Calculations on Co2Pd2Mn in R3m (+2.4% biaxial strain in the (0001) plane) with PET-OMat-S (machine-learned potential) yield a ΔE vs. the undeformed cell of 11.68 meV atom⁻¹ and an average in-plane stress (σxx + σyy)/2 (tensile > 0) of 5.715 GPa. With PBE, we obtain for Pb4Ti2Sb2O13 in Imm2 (+0.75% biaxial strain in the (100) plane) a ΔE vs. the undeformed cell of 0.972 meV atom⁻¹ and an average in-plane stress (σxx + σyy)/2 (tensile > 0) of 1.716 GPa. With PET-OMat-S (machine-learned potential), we obtain for orthorhombic perovskite ScAlO3 (-0.75% biaxial strain in the (010) plane) a ΔE vs. the undeformed cell of 1.350 meV atom⁻¹ and an average in-plane stress (σxx + σyy)/2 (tensile > 0) of -3.068 GPa. With rigid-ion Morse (force field), we obtain for GeSi3O8 in Pmmm, No. 47 (+0.8% biaxial strain in the (001) plane) a ΔE vs. the undeformed cell of 2.291 meV atom⁻¹ and an average in-plane stress (σxx + σyy)/2 (tensile > 0) of 5.240 GPa. Calculations on Pb3SnSeTe3 in P4/mmm, No. 123 (-0.5% uniaxial strain along [110]) with LDA yield a ΔE vs. the undeformed cell of 0.343 meV atom⁻¹ and a uniaxial stress (+ tensile, − compressive) of -0.730 GPa. With rigid-ion Morse (force field), we obtain for ZnAl2O4 spinel (+1.5% biaxial strain in the (001) plane) a ΔE vs. the undeformed cell of 2.853 meV atom⁻¹ and an average in-plane stress (σxx + σyy)/2 (tensile > 0) of 3.217 GPa. Calculations on SiO2 in P6_322, No. 182 (+2.4% biaxial strain in the (10-10) plane, other dimensions held) with non-SCC DFTB (tight binding) yield a ΔE vs. the undeformed cell of 10.05 meV atom⁻¹ and an average in-plane stress (σxx + σyy)/2 (tensile > 0) of 4.449 GPa. Calculations on A15 Zr3Au in Pm-3n (+2% biaxial strain in the (110) plane, other dimensions held) with PET-OMat-S (machine-learned potential) yield a ΔE vs. the undeformed cell of 13.73 meV atom⁻¹ and an average in-plane stress (σxx + σyy)/2 (tensile > 0) of 5.030 GPa.